{"compound": "ZrS2", "space_group": "P-3m1", "method": "PBE+D3(BJ)", "elastic constant C33 [GPa]": 46.53, "elastic constant C44 [GPa]": 12.84}